HSE06 hybrid DFT run on a C dangling bond (backed by three Si) near the interface of SiO2 on the polar faces of 4H-SiC, 0.8 Å into the 4H-SiC from interface 2, the C face, (000-1), of 4H-SiC against SiO2, total charge +1, reaction: among the atoms of C-H + H on an anion, a step that breaks C-H and C-H and forms H-H (remark: one path at one site in one model; this method missed its lab check) finished: energy of the initial state relative to the neutral dangling bond alone, H2 in the gas and a hole at the valence edge of 4H-SiC = -1.87 eV, energy of the final state relative to the neutral dangling bond alone, H2 in the gas and a hole at the valence edge of 4H-SiC = 0.16 eV